When the neutral Va_Ba defect (next to 4 H) in Ba8Sb4OH2 (I4/mmm) (30-atom simulation cell, with respect to the elemental phases) is calculated with SevenNet-0 (machine-learned potential), the formation energy E_f is 1.75 eV.

When the neutral In_i defect in Sc2RhIn8 (P4/mmm) (33-atom simulation cell, with respect to the elemental phases) is calculated with rev-vdW-DF2 (remark: doubtful: it includes the strain energy of another functional's geometry), the formation energy E_f is 2.12 eV.

When the neutral He_i defect in Cs2MoBr6 (Fm-3m) (36-atom simulation cell, with respect to the elemental phases) is calculated with DFT-PBEsol, the formation energy E_f is 0.24 eV.

When the neutral O_i defect in TiMo2SiC4 (P3m1) (32-atom simulation cell, with respect to the elemental phases) is calculated with DFT (LDA) (remark: doubtful: it includes the strain energy of another functional's geometry), the formation energy E_f is -2.23 eV.

When the neutral Cu_Pt defect in PtCu2Al (C2/m) (36-atom simulation cell, with respect to the elemental phases) is calculated with DFT-PBEsol, the formation energy E_f is 1.09 eV.

We ran hybrid DFT (HSE06) on a neutral Rb vacancy in CsRbS2 (Imm2) (32-atom cell, from the pure elements) (remark: doubtful: it includes the strain energy of another functional's geometry) and found that its formation energy E_f is 2.84 eV.

We ran AM05 on the neutral Va_Au defect in Au3Ag7Al (P3) (33-atom simulation cell, with respect to the elemental phases) (remark: doubtful: it includes the strain energy of another functional's geometry) and found that its formation energy E_f is 1.30 eV.

We ran DFT-PBEsol on the neutral Va_Pd defect in PdAu7 (Fm-3m) (in the palladium-rich limit, using a cell of 32 atoms) and found that its formation energy E_f is 1.09 eV.

When the neutral Va_Pd defect (site 1 of 4) in HfZr2Pd4As4 (P1) (33-atom simulation cell, with respect to the elemental phases) is calculated with DFT (r2SCAN), the formation energy E_f is 1.16 eV.

When a neutral Fr vacancy in Fr2NaInBr6 (Fm-3m) (30-atom cell, from the pure elements) is calculated with PET-MAD-S 1.6 (machine-learned potential), the formation energy E_f is 3.98 eV.

When the neutral Va_S defect (next to 2 Cd and 2 Mg) in MgCd5S2Te4 (Cm) (24-atom simulation cell, with respect to the elemental phases) is calculated with SCAN+rVV10 (remark: doubtful: it includes the strain energy of another functional's geometry), the formation energy E_f is 3.50 eV.

When a neutral Zn-on-Sb antisite (5-fold site) in Ti2ZnSb3 (P-4m2) (24-atom cell, from the pure elements) is calculated with MACE-MPA-0 (machine-learned potential), the formation energy E_f is 1.51 eV.